DFT results

[harmonic transition-state theory on optB88-vdW//rev-vdW-DF2] surface decomposition of HCN* to CN* + H* on the Al termination of NiAl(100) (remark: the same calculation in rev-vdW-DF2 missed its lab check on barriers): log10 of the forward rate constant in s⁻¹ (200 °C) = 1.7, log10 of the forward rate constant in s⁻¹ (300 °C) = 3.8, log10 of the forward rate constant in s⁻¹ (400 °C) = 5.4, log10 of the backward rate constant in s⁻¹ (300 °C, per site at unit coverages) = 4.2, log10 of the reaction probability per collision from the gas (300 °C) = 0.0
[harmonic transition-state theory on rev-vdW-DF2] reaction Rh(acac)3* → Rh(acac)2* + acac* on Rh(211) precovered with 0.6 CH₃ per nm², 1.78 nm² cell, acac: acetylacetonate (remark: this method missed its lab check on clean surfaces' barriers; DFT didn't follow the whole path; may be too fast, as any rise to the separated fragments isn't counted): log10 of the forward rate constant in s⁻¹ (200 °C) = 3.9, log10 of the forward rate constant in s⁻¹ (300 °C) = 5.4, log10 of the forward rate constant in s⁻¹ (400 °C) = 6.5
[harmonic transition-state theory on RPBE//rev-vdW-DF2] the reaction CH3N(CH)CHC(CH2)O* → CH3NCHC(CH2)O* + CH* on Ni/Si-terminated NiSi(010) (axes b < a < c): log10 of the forward rate constant in s⁻¹ (200 °C) = -0.8, log10 of the forward rate constant in s⁻¹ (300 °C) = 1.5, log10 of the forward rate constant in s⁻¹ (400 °C) = 3.2, log10 of the backward rate constant in s⁻¹ (300 °C, per site at unit coverages) = -3.9
[harmonic transition-state theory on r2SCAN+rVV10//rev-vdW-DF2] the reaction H2O* + O* → 2 OH* on Ir(211) precovered with 9.1 O per nm², 1.09 nm² cell (remark: the same calculation in rev-vdW-DF2 missed its lab check on clean surfaces' barriers; the layer rearranges into a higher form than its reference, and a lower one may exist; the layer has a lower arrangement that the search missed; the search may have missed a lower arrangement of the layer): log10 of the forward rate constant in s⁻¹ (200 °C, per site at unit coverages) = 11.2, log10 of the forward rate constant in s⁻¹ (300 °C, per site at unit coverages) = 11.5, log10 of the forward rate constant in s⁻¹ (400 °C, per site at unit coverages) = 11.7, log10 of the backward rate constant in s⁻¹ (300 °C, per site at unit coverages) = 12.0
[harmonic transition-state theory on optB88-vdW//rev-vdW-DF2] AlCl dissociation (AlCl* → Al* + Cl*) on RhAl(110), Al/Rh terminated, at an O precoverage of 8.9 per nm², surface cell area 1.01 nm² (remark: the same calculation in rev-vdW-DF2 missed its lab check on clean surfaces' barriers; the surface itself rearranges; the layer rearranges into a higher form than its reference, and a lower one may exist; the saddle has no imaginary mode on a rigid slab; may include a further rebuilding of the surface): log10 of the forward rate constant in s⁻¹ (200 °C) = -3.5, log10 of the forward rate constant in s⁻¹ (300 °C) = -0.8, log10 of the forward rate constant in s⁻¹ (400 °C) = 1.2
[harmonic transition-state theory on r2SCAN+rVV10//rev-vdW-DF2] SiH(CH₃)₃* → SiH(CH₃)₂* + CH₃* on Mo(110) precovered with 10.7 Si atoms/nm², surface cell area 1.12 nm² (remark: the same calculation in rev-vdW-DF2 missed its lab check on clean surfaces' barriers; may be too fast, as any rise to the separated fragments isn't counted): log10 of the forward rate constant in s⁻¹ (200 °C) = 0.5, log10 of the forward rate constant in s⁻¹ (300 °C) = 2.5, log10 of the forward rate constant in s⁻¹ (400 °C) = 3.9, log10 of the reaction probability per collision from the gas (300 °C) = -9.3
[harmonic transition-state theory on r2SCAN+rVV10//rev-vdW-DF2] the reaction CHCHCHCHC* → CHCHC* + C2H2* on Si/Ti-terminated C54-TiSi2(131) (axes a < b < c) (remark: the same calculation in rev-vdW-DF2 missed its lab check on barriers; the barrier may be too low, as DFT didn't follow the whole path): log10 of the forward rate constant in s⁻¹ (200 °C) = 1.6, log10 of the forward rate constant in s⁻¹ (300 °C) = 3.6, log10 of the forward rate constant in s⁻¹ (400 °C) = 5.0, log10 of the backward rate constant in s⁻¹ (300 °C, per site at unit coverages) = 1.6
[harmonic transition-state theory on RPBE//rev-vdW-DF2] reaction Si2Cl6* → 2 SiCl3* on Si-terminated tetragonal MoSi2(112) precovered with 3.2 PF3 per nm², surface cell area 1.24 nm² (remark: an adsorbed state may be short-lived; a lower path may have been missed; only an estimate, as no saddle converged; may be too fast, as any rise to the separated fragments isn't counted; the reactant is unbound in this method, so this means little): log10 of the forward rate constant in s⁻¹ (200 °C) = -3.1, log10 of the forward rate constant in s⁻¹ (300 °C) = -0.5, log10 of the forward rate constant in s⁻¹ (400 °C) = 1.3